Calculated properties

compound & system & functional & remark & lower limit of log10 of the uptake rate on Mo(110) over that on Ta2O5 (150 °C) & lower limit of log10 of the uptake rate on Mo(110) over that on Ta2O5 (250 °C) & lower limit of log10 of the uptake rate on Mo(110) over that on Ta2O5 (350 °C) & upper limit of log10 of the uptake rate on Mo(110) over that on Ta2O5 (150 °C) & upper limit of log10 of the uptake rate on Mo(110) over that on Ta2O5 (250 °C) & upper limit of log10 of the uptake rate on Mo(110) over that on Ta2O5 (350 °C) \\
\hline
clean Mo(110) compared with amorphous Ta$_{2}$O$_{5}$ with an OH density of 4.7 nm⁻² & initial uptake of bis(ethylbenzene)molybdenum with no inhibitor, precursor at 10 Pa & transition-state theory on rev-vdW-DF2//r²SCAN+rVV10 (no better than guessing on published processes) & this method missed its lab check on sticking probabilities; first steps on ideal surfaces, not a film's selectivity; one patch of a glass that a learned potential made; the limits are for a further step that takes 1 s or no time; the slab has a lower form; this approach missed its lab check on selectivity; uptake on Mo(110) may be too high; uptake on Ta2O5 may be too low & 7.4 & 7.1 & 6.9 & 13.0 & 14.2 & 15.0 \\